{"compound": "Al₅CoMo", "space_group": "P4/mmm", "method": "r2SCAN", "V/N [Å3/atom]": 14.8}
{"compound": "PbBr₃", "space_group": "C2/m", "method": "rVV10", "V/N [Å3/atom]": 34.2}
{"compound": "AuRbSeS₂", "space_group": "C2/c", "method": "PBEsol", "V/N [Å3/atom]": 26.9}
{"compound": "BiCa₂ScO₆", "space_group": "R3", "method": "PBEsol", "V/N [Å3/atom]": 13.1}